Simulation summary

Formula  Symmetry  System  Method  Net magnetic moment [μB per atom]
neodymium tungsten oxide (Nd2W2O9)  P-1, triclinic  -  MGGAC  0.46
TiVSeTe3  P3m1  -  DFT (PBEsol)  0.16
CmNi2  Fd-3m, cubic  -  DFT (PBEsol)  0.00
iron silicide (Fe2Si)  P-3m1, trigonal  biaxial ε∥ = +0.5%, (0001) plane  HISS  1.69